DFT results

compound & space group & method & nearest neighbours (Hf–N) [Å] & nearest neighbours (Zr–N) [Å] \\
\hline
HfZrN$_2$ & P4/mmm & DFT (r2SCAN) & 2.28 & 2.28 \\